Ni2MgPr2 (space group P4/mbm, No. 127) was studied in DFT (r2SCAN) (remark: 4f moments left out), where its magnetization M equals 0.00 μB/atom. InAs with 47% GaAs, doped with 10^16.1 cm⁻³ Zn, grown at 750 °C with anion share 0.2 and 10^−1 bar of hydrogen, annealed at 400 °C was studied in HSE (33% exact exchange) defect and phase energies with PBEsol corrections in mass action, where its base-10 logarithm of the equilibrium solubility in cm⁻³ equals 19.49 and its thermodynamic supersaturation equals -1.01 eV. Within DFT (r2SCAN), a (10-14)-oriented surface of La2ZnTiO6 (lanthanum zinc titanate) (space group R-3, No. 148) is found to have a surface energy σ of 1.08 J m-2. Within DFT (r2SCAN), CuLa3GeSe7 (space group P6_3, No. 173) is found to have a ΔEf of -1.64 eV atom⁻¹.